Simulation summary

Within r2SCAN+U, As4O17SrV5 (P4) (remark: the magnetic order is undecided) is found to have a net spin moment of 0.0 μ_B/atom.

Within r²SCAN, a (10-11) slab of Ba3N4O9Si6 (P3) is found to have a surface energy γ of 1.2 J/m^2.